* Zn$_{3}$WN$_{4}$ (Pmn2$_{1}$), nitrogen self-interstitial: r²SCAN with HSE06 band edges (remark: further charges may be stable) transition level (3-/1-) below E$_{c}$ 0.08 eV
* Y$_{2}$MoO$_{3}$(SeO$_{3}$)$_{3}$ (P$\bar{1}$), molybdenum-on-yttrium antisite defect, site 2i at 0.2 0.18 0.17: r²SCAN with HSE06 band edges double acceptor level (2-/1-) below E$_{c}$ 0.20 eV